[r²SCAN] ZrTa2NbN4 in P-6m2, (11-20) surface, 6.0 Å film: calculated bandgap energy = 0.00 eV